First-principles data

| crystal | functional | remark | reaction energy relative to isolated adsorbed species, without coadsorbate interactions [eV] |
|---|---|---|---|
| surface reaction OCHC(C)CHO_ads → CCCHO_ads + HCO_ads over Ir(100) | r2SCAN+rVV10//rev-vdW-DF2 | not checked against measurements | -0.38 |